Computed values

HISS predicts that a missing O atom near the interface of SiO₂ with 4H-SiC(11̄00) (at a depth of 2.0 Å in amorphous SiO₂ from interface 1, 2-fold coordinated by Si) (remark: one site in one model; a metastable level in HSE06; the same calculation in HSE06 missed its lab check) has an ε(+2/+1) − E_VBM, 4H-SiC of 0.17 eV.